Simulation summary

Task: estimate the GGA-PBEsol result for Ba$_2$LaBiO$_6$ [R-3] (remark: doubtful).
Answer: directional harmonic mean hole mass ⟨1/m$_h$*⟩⁻¹ 1.569 m_0